First-principles data

Compound; Symmetry; System; Functional; Remark; Result
Mn₄CoNi₁₅; P4/mmm, no. 123; -; PET-OMat-S (machine-learned potential); -; K0 179 GPa
Pd₂AuZn; -; (110) film, about 9 Å thick, with Cu for the outermost Au; HSE03; -; calculated bandgap energy 0.00 eV
Au₈Al₃; R3̄c, no. 167; Si atom occupying an Al lattice site (site 3 of 3), 1 in 12; PBEsol; -; DOS within ~0.4 eV of EF 0.199 states/eV per atom
α-Al2O3; R-3c; Pt substituting for Al, 1 in 16; r²SCAN; -; "length of lattice vector a 4.802 angstrom; c-axis lattice parameter 13.10 angstrom; average distance from the dopant site to its 6 nearest neighbors 2.086 angstrom; relative change in mean atomic volume 2.809 %"
Ba₂BiI; R3̄m, no. 166; Ca atom occupying a Ba lattice site, 1 in 14; MS-PBEl; doubtful: it includes the strain energy of another functional's geometry; substitution energy E_sub 0.61 eV
ZrPtGa₂; Pnma, no. 62; (001) surface, 4.9 Å film; HSE12; -; DOS within ~0.2 eV of EF 0.380 states/eV per atom
Rb₂PdBr₂ClI; Amm2, no. 38; -; PBEsol; doubtful; direction-averaged hole mass mh (harmonic mean) 2.326 m0
Mg₁₄CuAl; P6̄m2, no. 187; neutral Al-on-Mg antisite defect (next to 2 Cu and 10 Mg), 48-atom cell; r²SCAN; doubtful; DOS within ~0.4 eV of EF 0.326 states/eV per atom
PdTl₆; P4/mmm, no. 123; -; PBEsol; -; cell volume per atom 26.6 A^3/atom
TiNbMo₆; Amm2, no. 38; neutral H interstitial defect, 32-atom cell; HSE06; -; DOS within ~0.4 eV of EF 0.486 states/eV per atom
SrVAlS₄; P4/nbm, no. 125; -; PET-OMat-S (machine-learned potential); -; "elastic stiffness c44 8.44 GPa; Poisson's ratio (Hill) 0.321; longitudinal sound velocity vl (polycrystalline) 4.187 km s⁻¹; S-wave velocity of the polycrystalline material 2.150 km s⁻¹; Debye temperature from elastic wave velocities 246.8 K"
Nb₁₁Mo; Cmmm, no. 65; (010) surface, 6.9 Å film; HSE06; doubtful: it includes the strain energy of another functional's geometry; surface energy σ 2.34 J/m^2
Nb₂CuC MAX phase; -; W atom occupying a Nb lattice site, 1 in 16; r²SCAN; -; "length of lattice vector a 3.128 angstrom; c-axis lattice parameter 13.10 angstrom; average distance from the dopant site to its 3 nearest neighbors 2.083 angstrom; relative change in mean atomic volume -0.592 %"
CsMgBr₃; P6₃/mmc, no. 194; neutral Br interstitial, 30-atom cell, from the pure elements; GAM; -; defect formation energy 1.11 eV
ordered GaP₀.₅As₀.₅; P2₁/m, no. 11; neutral vacancy on the As sublattice, 32-atom cell, from the pure elements; PET-OMat-S (machine-learned potential); -; defect formation energy 2.20 eV
AgAuLiPO4; I-4; -; RPA@r2SCAN; doubtful: the cell and its end members may not have kept one structure; mixing enthalpy with respect to I4̄ Ag₂LiPO₄ and I4̄ Au₂LiPO₄ -1.276 meV per atom
FeSi-type RuSi; P213; S substituting for Ru, 1 in 16; r²SCAN; -; "length of lattice vector a 4.715 angstrom; average distance from the dopant site to its 13 nearest neighbors 2.767 angstrom; relative change in mean atomic volume 0.603 %"
CoAl₆Ge₂; P31m, no. 157; neutral Al-on-Ge antisite defect, 27-atom cell, from the pure elements; PET-OMAD-S (machine-learned potential); -; defect formation energy 0.34 eV
Cs₂AuP; Cmcm, no. 63; -; M06; -; calculated bandgap energy 2.05 eV
HfTiZr₆Pd₄; I4mm, no. 107; -; LDA; doubtful: it includes the strain energy of another functional's geometry; formation energy from the elements -0.47 eV/atom
NbAsO5; P4/n; Sn substituting for Nb, 1 in 4; SCAN0; doubtful; calculated largest spacing between adjacent energy levels near the Fermi level 3.292 eV
AgCuSn; F4̄3m, no. 216; (110) surface, 4.3 Å film; r²SCAN; -; "average nearest-neighbor distance ⟨dNN⟩ 2.586 angstrom; slab thickness between the outermost nuclei 2.117 angstrom; shortest interatomic distance 2.576 angstrom"
ZnPbF6; R-3; (10-10) surface, 7.6 Å film; HSE06; doubtful: it includes the strain energy of another functional's geometry; surface energy σ 0.58 J/m^2
Cs₄RhO₄; I4/m, no. 87; (100) surface, 4.3 Å film; WC; not the ground state; electron affinity (EA) 0.67 eV